First-principles data

* MgSc3Ag2 (space group P4/mmm): r²SCAN+SOC density of states within about 0.2 eV of the Fermi level 0.819 states/eV per atom
* Pb2Fe2OS2F2 (space group I4/mmm), at 2 GPa: LDA density of states within about 0.2 eV of the Fermi level 0.400 states/eV per atom, spin polarisation near the Fermi level -68.02 %, largest spin moment on one atom 3.465 μB